Calculations on Al₂RhSr (space group Cmcm) with DFT (r2SCAN) yield an atomic volume of 22.1 Å³ per atom.
Calculations on Mg3IrGa (space group Pmmn) with DFT (r2SCAN) yield a perceptual lightness L* of 80, a CIELAB a* of -5, a yellowness (b*) of 0.00 and a CIE 1976 a,b chroma of 5.
With hybrid DFT (HSE06), we obtain for Ru₂FrO₈ (space group R3̄m) a largest unsigned sphere-projected magnetic moment among ruthenium sites of 0.20 μB.
Calculations on Mn₅Nb₄Ti (space group P4/mmm) with DFT (r2SCAN) yield a reflectance at a wavelength of 450 nm of 63 %, a reflectance at a wavelength of 550 nm of 64 %, a reflectance at a wavelength of 633 nm of 62 % and a reflectance at a wavelength of 650 nm of 62 %.
With r²SCAN+rVV10, we obtain for C₆H₆ClN₅ (space group P2₁) an average QTAIM atomic volume of C of 9.8 Å3, an average QTAIM atomic volume of H of 4.6 Å3, an average QTAIM atomic volume of N of 13.6 Å3 and an average QTAIM atomic volume of Cl of 36.3 Å3.
With DFT (r2SCAN), we obtain for ScZr2Al2 (space group P4/mbm) a scandium electric field gradient (V_zz) of 1.89 ×10²¹ V/m², a Sc quadrupolar asymmetry parameter η_Q of 0.00, a size of the Sc NMR quadrupolar coupling C_Q of 10.1 MHz, a highest NQR transition frequency for Sc of 2.16 MHz, a zirconium electric field gradient (V_zz) of -9.77 ×10²¹ V/m² and a Zr quadrupolar asymmetry parameter η_Q of 0.66.
Calculations on PdPt7Cu4 (space group P-3m1) with DFT (r2SCAN) yield a mean Bader effective charge Q_B of Pd of 0.09 e, a mean Bader effective charge Q_B of Pt of -0.22 e and a mean Bader effective charge Q_B of Cu of 0.36 e.
With DFT (r2SCAN), we obtain for CsInF4 (space group Pbcm) a mean Bader effective charge Q_B of Cs of 0.93 e, a mean Bader effective charge Q_B of In of 2.20 e and a mean Bader effective charge Q_B of F of -0.78 e.
Calculations on Cs3K2CuP2 (space group R-3m) with r²SCAN + spin-orbit coupling yield a VB spin splitting of 0.00 meV, a VB spin-splitting coefficient α of 0.00 eV Å, a conduction band spin-splitting energy of 0.00 meV and a spin-splitting parameter α of the conduction band of 0.00 eV Å.
With DFT (r2SCAN), we obtain for Pd₆YGe₄ (space group P6̄m2) an interband part of Im ε(ω) at a photon energy of 0.5 eV of 55, an interband part of Im ε(ω) at a photon energy of 0.75 eV of 49, an interband part of Im ε(ω) at a photon energy of 1 eV of 34, an interband part of Im ε(ω) at a photon energy of 1.25 eV of 24, an interband part of Im ε(ω) at a photon energy of 1.5 eV of 22 and an interband part of Im ε(ω) at a photon energy of 2 eV of 19.
Calculations on LaSbO (space group C2/m) with DFT (r2SCAN) yield a ΔH_f of -2.47 eV atom⁻¹.
Calculations on CsIF₄ (space group I4/mcm) with DFT (r2SCAN) yield an average QTAIM atomic volume of Cs of 36.6 Å3, an average QTAIM atomic volume of I of 25.8 Å3 and an average QTAIM atomic volume of F of 18.1 Å3.